Within r2SCAN meta-GGA, Nb6BiSb (space group Pm-3) is found to have a L* (CIELAB colour) of 81, an a* value of -3, a b* of 2 and a colour coordinate C* (CIELAB) of 3.
HfTaGa (space group Ima2) was studied in r2SCAN meta-GGA, where its λ at the reflectance dip equals 520 nm and its dip reflectance equals 47 %.